- Al3Ta film grown by thermal ALD from sequential TaCl5 and Al(C2H5)3 exposures, in that order, on Al-terminated Al3Ta(110), doses: 10 Pa for 2 s then 100 Pa for 10 s, with 5 s purges: a mean-field microkinetic model on optB88-vdW//rev-vdW-DF2 (worse than guessing on published processes) (remark: this model missed its lab check; saturation is unsure, as dense layers rebuild the surface; self-limited growth, off the film's composition) net growth per cycle (GPC) of Ta at 100 °C 0.19 atoms/nm²